Simulation summary

clean monoclinic HfO2(-111) surface, etch step CH3Cl(g) → CH3 (on 1 O) + Cl (on 1 Hf) (CH3Cl breaking its C-Cl bond), A = 1.31 nm² per surface cell | ωB97M-V//r²SCAN+rVV10 (remark: not checked against measurements) | adsorption energy of the unreacted molecule (negative = exothermic) -0.81 eV | E(product) − E(separated reactants) -2.03 eV